ωB97M-V/SMD//B3LYP-D4 with 12 explicit outer waters plus a DLPNO-CCSD(T) correction found without them gives the aqueous equilibrium [Sb(OH)3] + NH3 ⇌ [Sb(NH3)(OH)3] (remark: not checked against measurements, and ωB97M-V/SMD's mean absolute error on binding constants is 1.8 log units) a log K at 25 °C of -0.6.

ωB97M-V/C-PCM//B3LYP-D4 with no outer waters and a literature proton hydration energy gives the ligand exchange [Ti(OH)<sub>4</sub>(H<sub>2</sub>O)<sub>2</sub>] + H<sub>2</sub>NSO<sub>3</sub>⁻ + H⁺ → [Ti(H<sub>2</sub>NSO<sub>3</sub>)(OH)<sub>3</sub>(H<sub>2</sub>O)<sub>2</sub>] + H<sub>2</sub>O in water (ligand, in any protonation state: sulfamate) (remark: not checked against measurements, and ωB97M-V/SMD's mean absolute error on binding constants is 8.1 log units) a log K at 25 °C of 2.5.

LC-ωPBE-D3(BJ)/SMD//B3LYP-D4 with no outer waters predicts that the aqueous equilibrium [WO3(OH)]⁻ + C3H4O4 ⇌ [WO2(C3H2O4)(OH)(H2O)]⁻ (ligand, in any protonation state: malonate) (remark: not checked against measurements, and ωB97M-V/SMD's mean absolute error on binding constants is 8.1 log units) has a log K at 25 °C of 4.8.

LC-ωPBE-D3(BJ)/SMD//B3LYP-D4 with no outer waters gives the aqueous equilibrium [AsO2(OH)2]⁻ + C3H4O4 ⇌ [As(C3H2O4)(OH)4]⁻ (ligand, in any protonation state: malonate) (remark: not checked against measurements, and ωB97M-V/SMD's mean absolute error on binding constants is 8.1 log units) a log K at 25 °C of -3.1.

ωB97M-V/SMD//B3LYP-D4 with 12 explicit outer waters plus a DLPNO-CCSD(T) correction found without them predicts that the reaction of [WO<sub>2</sub>(OH)<sub>2</sub>(H<sub>2</sub>O)<sub>2</sub>] with C<sub>3</sub>H<sub>6</sub>O<sub>3</sub> in water to give [WO(C<sub>3</sub>H<sub>4</sub>O<sub>3</sub>)(OH)<sub>2</sub>(H<sub>2</sub>O)] and 2 H<sub>2</sub>O (ligand, in any protonation state: L-lactate) (remark: not checked against measurements, and ωB97M-V/SMD's mean absolute error on binding constants is 1.8 log units) has a log K at 25 °C of 0.5.

ωB97M-V/SMD//B3LYP-D4 with no outer waters predicts that the aqueous equilibrium [SiO2(C2H3O2)(OH)]²⁻ + C2H4O2 + H2O ⇌ [Si(C2H3O2)2(OH)4]²⁻ (ligand, in any protonation state: acetate) (remark: not checked against measurements, and ωB97M-V/SMD's mean absolute error on binding constants is 8.1 log units) has a log K at 25 °C of 4.3 and a standard free energy of reaction (ΔG°_r, 25 °C) of -24.3 kJ/mol.

ωB97M-V/SMD//B3LYP-D4 with 12 explicit outer waters predicts that the ligand exchange reaction [Zr(OH)<sub>2</sub>(H<sub>2</sub>O)<sub>6</sub>]²⁺ + NH<sub>3</sub> → [Zr(NH<sub>3</sub>)(OH)<sub>2</sub>(H<sub>2</sub>O)<sub>5</sub>]²⁺ + H<sub>2</sub>O in water (remark: not checked against measurements, and ωB97M-V/SMD's mean absolute error on binding constants is 1.8 log units) has a log K at 25 °C of -0.5 and a standard free energy of reaction (ΔG°_r, 25 °C) of 2.7 kJ/mol.

PBE0-D3(BJ)/SMD//B3LYP-D4 with no outer waters predicts that the aqueous equilibrium [Si(OH)4] + C6H6O2 ⇌ [Si(C6H5O2)(OH)3] + H2O (ligand, in any protonation state: catecholate) (remark: not checked against measurements, and ωB97M-V/SMD's mean absolute error on binding constants is 8.1 log units) has a log K at 25 °C of -3.5.

PBE0-D3(BJ)/SMD//B3LYP-D4 with 12 explicit outer waters gives the aqueous equilibrium [WO3(OH)]⁻ + HF + H2O ⇌ [WO2F(OH)2(H2O)]⁻ (remark: not checked against measurements, and ωB97M-V/SMD's mean absolute error on binding constants is 1.8 log units) a log K at 25 °C of 2.2.

LC-ωPBE-D3(BJ)/SMD//B3LYP-D4 with no outer waters gives the reaction of [VO<sub>2</sub>(H<sub>2</sub>O)<sub>4</sub>]⁺ with H<sub>2</sub>O<sub>2</sub> in water to give [VO(O<sub>2</sub>)(H<sub>2</sub>O)<sub>4</sub>]⁺ and H<sub>2</sub>O (ligand, in any protonation state: peroxide) (remark: not checked against measurements, and ωB97M-V/SMD's mean absolute error on binding constants is 8.1 log units) a log K at 25 °C of 6.1.

r2SCAN-D4/SMD//B3LYP-D4 with 12 explicit outer waters gives the complexation reaction [Hf(OH)<sub>4</sub>(H<sub>2</sub>O)<sub>2</sub>] + C<sub>3</sub>H<sub>4</sub>O<sub>4</sub> → [Hf(C<sub>3</sub>H<sub>2</sub>O<sub>4</sub>)(OH)<sub>2</sub>(H<sub>2</sub>O)<sub>4</sub>] in water (ligand, in any protonation state: malonate) (remark: not checked against measurements, and ωB97M-V/SMD's mean absolute error on binding constants is 1.8 log units) a log K at 25 °C of 8.6.

ωB97M-V/C-PCM//B3LYP-D4 with no outer waters predicts that the aqueous equilibrium [WO2F3(OH)]²⁻ + HF ⇌ [WO2F4]²⁻ + H2O (remark: not checked against measurements, and ωB97M-V/SMD's mean absolute error on binding constants is 8.1 log units) has a log K at 25 °C of 8.4.

LC-ωPBE-D3(BJ)/SMD//B3LYP-D4 with no outer waters gives the aqueous equilibrium [TaO(C2H4NO2)(OH)2(H2O)] + C2H5NO2 ⇌ [TaO(C2H4NO2)2(OH)(H2O)] + H2O (ligand, in any protonation state: glycinate) (remark: not checked against measurements, and ωB97M-V/SMD's mean absolute error on binding constants is 8.1 log units) a log K at 25 °C of 2.5.

r2SCAN-D4/SMD//B3LYP-D4 with 12 explicit outer waters gives the ligand-exchange equilibrium [Si(OH)<sub>4</sub>] + C<sub>6</sub>H<sub>5</sub>NO<sub>2</sub> ⇌ [Si(C<sub>6</sub>H<sub>4</sub>NO<sub>2</sub>)(OH)<sub>3</sub>] + H<sub>2</sub>O in water (ligand, in any protonation state: picolinate) (remark: not checked against measurements, and ωB97M-V/SMD's mean absolute error on binding constants is 1.8 log units) a log K at 25 °C of -7.1.

ωB97M-V/C-PCM//B3LYP-D4 with no outer waters predicts that the complexation reaction [WO(C<sub>2</sub>O<sub>4</sub>)(OH)<sub>2</sub>(H<sub>2</sub>O)] + C<sub>2</sub>H<sub>2</sub>O<sub>4</sub> → [WO<sub>2</sub>(C<sub>2</sub>HO<sub>4</sub>)(C<sub>2</sub>H<sub>2</sub>O<sub>4</sub>)(OH)(H<sub>2</sub>O)] in water (ligand, in any protonation state: oxalate) (remark: not checked against measurements, and ωB97M-V/SMD's mean absolute error on binding constants is 8.1 log units) has a log K at 25 °C of -6.7.

LC-ωPBE-D3(BJ)/SMD//B3LYP-D4 with no outer waters gives the ligand-exchange equilibrium [NbOF(OH)<sub>2</sub>(H<sub>2</sub>O)<sub>2</sub>] + HF ⇌ [NbOF<sub>2</sub>(OH)(H<sub>2</sub>O)<sub>2</sub>] + H<sub>2</sub>O in water (remark: not checked against measurements, and ωB97M-V/SMD's mean absolute error on binding constants is 8.1 log units) a log K at 25 °C of 8.6.